Simulation summary

Within PBEsol, a CuZrSi(001) slab [Pnma, #62] (3.6 Å film) is found to have a density of states within about 0.2 eV of the Fermi energy of 0.850 states/eV per atom.
Within TM, a (001)-oriented film of In$_{2}$ZnSc (about 7 Å thick ({0001} on the underlying hexagonal axes), with Mg for the outermost In) is found to have a density of states within about 0.2 eV of the Fermi energy of 0.746 states/eV per atom.
Within PBEsol, a Pd$_{2}$V(100) slab [Immm, #71] (12.1 Å film) is found to have a density of states within about 0.2 eV of the Fermi energy of 0.954 states/eV per atom.
an IrTiSc(10$\bar{1}$0) slab [P$\bar{6}$2m, #189] (15.0 Å film) was studied in r2SCAN, where its density of states within about 0.2 eV of the Fermi energy equals 1.072 states/eV per atom.